Simulation summary

[r²SCAN+rVV10] hexagonal Ba-Ag compound BaAg5 in P6/mmm: computed bandgap = 0.00 eV
[HSE] monoclinic actinium gallium oxide (Ac3GaO6) in P21/c: computed bandgap = 5.05 eV
[r²SCAN] orthorhombic Na-In-Sn compound NaInSn2 in P212121: computed bandgap = 0.39 eV
[HSE] InBO2 in R3: computed bandgap = 0.61 eV
[DD-r²SCANH with spin-orbit coupling] NaCu3S2 in C2/m: computed bandgap = 1.44 eV
[HSE] monoclinic lead mercury fluoride (PbHgF3) in C2/m: computed bandgap = 3.39 eV
[r²SCAN] Mn2NiPtSb2 in P-4m2: computed bandgap = 0.00 eV
[r²SCAN+rVV10] RbPO3 in P21/c: computed bandgap = 6.11 eV
[HSE] monoclinic actinium tin bromide (AcSn2Br7) in Pm: computed bandgap = 2.91 eV
[GGA-PBE] orthorhombic zirconium osmium silicide (Zr6Os7Si5) in Pmm2: computed bandgap = 0.00 eV
[HSE] Cs2Zn3S4 in P2/c: computed bandgap = 3.89 eV
[HSE] Au3SBr in R3m: computed bandgap = 2.84 eV